First-principles data

barium titanium molybdenum oxide (Ba3Ti2MoO9) [P-3m1, trigonal], neutral V_O center (next to 2 Ti), 30-atom cell by r²SCAN-L → density of states within about 0.4 eV of the Fermi level 0.378 states/eV per atom